Calculated properties

[RPBE on r2SCAN geometries] platinum dialuminide (space group Fm-3m), vacancy-assisted tungsten migration, substitutional on the Al site, paired with V_Al (remark: the same calculation in r2SCAN missed its lab check): activation energy for diffusion with a frozen-in vacancy concentration = 1.53 eV
[DFT (r2SCAN)] amorphous In-Ga-Zn oxide (In:Ga:Zn = 1:3:2), O atom (bonded to 1 In, 2 Ga and 1 Zn; 2.39 Å from the defect) at interstitial H (charge -1; as a hydroxyl; nearest metals Ga at 2.4 Å, Ga at 2.7 Å, Ga at 2.7 Å, In at 2.7 Å and In at 2.8 Å) (remark: not checked against measurements; a learned potential made the glass; metals trap two of the electrons, and in HSE06 such forms are almost never as stable as charge +1; without the cell's charged background, about 0.2 eV higher per unit of positive charge; with the core hole its sign may differ): O 1s XPS binding energy shift (initial-state approximation) referenced to the mean of all O sites in the defect-free film = 0.55 eV, initial-state oxygen 1s core-electron binding energy minus that of the same atom without the defect = -0.07 eV
[HSE06 on r2SCAN geometries] indium gallium oxide (amorphous, 1 In per 2 Ga), H atom (of a hydroxyl; nearest O at 1.007 and 1.53 Å; its O has Ga at 2.09 Å (which has 5 O), In at 2.23 Å (5 O), In at 2.35 Å (6 O)) at interstitial H (charge +1; as a hydroxyl; nearest metals Ga at 2.3 Å, In at 2.4 Å, In at 2.6 Å, Ga at 2.7 Å and In at 2.9 Å) (remark: such values missed their lab check, which had only other elements; a learned potential made the glass): ²H C_Q = 0.168 MHz, η_Q = 0.12
[optB88-vdW//rev-vdW-DF2] surface step SiH4* + Br* → SiH3* + HBr* on Si-terminated tetragonal MoSi2(112) with 6.5 Br per nm² already adsorbed, slab area 1.24 × 10⁻¹⁴ cm² per cell (remark: the same calculation in rev-vdW-DF2 missed its lab check on clean surfaces' barriers; the surface itself rearranges; the layer rearranges into a higher form than its reference, and a lower one may exist; the layer has a lower arrangement that the search missed): activation energy of the reverse reaction from the separately adsorbed products = 1.19 eV
[HSE06 (partly with r2SCAN force constants) + T-matrix and Boltzmann transport] cubic diamond (carbon), calcium substitutional (Ca_C), electrically neutral, 1x10^20 defects/cc (remark: the same calculation in r2SCAN missed its lab check; rough, as its electronic state depends on the k-points): mean rate of pure mass-difference scattering of phonons by defects at 4 THz = 0.25 ns⁻¹, mean rate of pure mass-difference scattering of phonons by defects at 6 THz = 1.6 ns⁻¹, mean rate of pure mass-difference scattering of phonons by defects at 8 THz = 7.5 ns⁻¹, mean rate of pure mass-difference scattering of phonons by defects at 12 THz = 140 ns⁻¹, mean rate of pure mass-difference scattering of phonons by defects at 16 THz = 130 ns⁻¹, mean rate of pure mass-difference scattering of phonons by defects at 24 THz = 69 ns⁻¹
[G0W0@ωB97X-D3(BJ)//ωB97X-D3(BJ)] gaseous SnOF2, name: difluorooxotin: E_B of occupied level 1 (numbered from the HOMO, degenerate levels grouped) = 11.5 eV
[ωB97M-V/C-PCM//B3LYP-D4] reaction of HF with Si(OH)2(OSiH3)(CH2NH2) in water to give SiF(OH)2(CH2NH2) and SiH3(OH), solutes in molecular (undissociated) form, 1 M in pure water, implicit solvation only (remark: checked against only a few measurements): reaction Gibbs energy Δ_rG at 25 °C = -27.1 kJ mol⁻¹
[rev-vdW-DF2 on r2SCAN+rVV10 geometries] amorphous phase of Na2Si2O5, one H2 molecule, lowest-energy solute site in one amorphous cell, centred 2.38 Å from the nearest atom of the solute-free host, minimum solute–host separation r(H–O) = 2.15 Å (remark: not checked against measurements; a learned potential made the glass): ΔE_sol (free gas → dissolved state, negative if exothermic) = -0.08 eV